BaMg<sub>4</sub>Ag<sub>2</sub>Au (R-3m) by DFT-r2SCAN → ħω_p (intraband, unscreened) 4.52 eV, smallest principal Drude plasma energy ħω_p 2.62 eV, ħω of the lowest plasmon 8.22 eV, localized surface plasmon resonance quality factor −ε<sub>1</sub>/ε<sub>2</sub> at 633 nm 0.86, solar-weighted absorptance of an optically thick sample 27 %, daylight transmittance of a 10 nm film 28 %
SrAg<sub>2</sub>GeTe<sub>4</sub> (I222) by r2SCAN+rVV10 → EFG tensor eigenvalue V<sub>zz</sub> for Ag -10.7 ×10²¹ V/m², Ag-site field-gradient asymmetry parameter 0.53, EFG tensor eigenvalue V<sub>zz</sub> for Sr -1.56 ×10²¹ V/m², Sr-site field-gradient asymmetry parameter 0.21, magnitude of the Sr quadrupole coupling constant 11.5 MHz, highest pure quadrupole resonance frequency of strontium 1.91 MHz
Na<sub>2</sub>BeF<sub>4</sub> (P2<sub>1</sub>/c) by DFT-r2SCAN → B/G ratio 2.19, longitudinal speed of sound 5.12 km/s, shear wave velocity 2.73 km/s, average sound velocity 3.05 km/s, T<sub>Debye</sub> 396 K, κ<sub>L</sub>,min 1.1 W/m-K
Sr<sub>2</sub>Rh<sub>4</sub>PdSn<sub>3</sub> (P-4m2) by DFT-r2SCAN → real part ε<sub>1</sub> of the complex permittivity for 633 nm light -2.5, ε<sub>2</sub> at 633 nm 15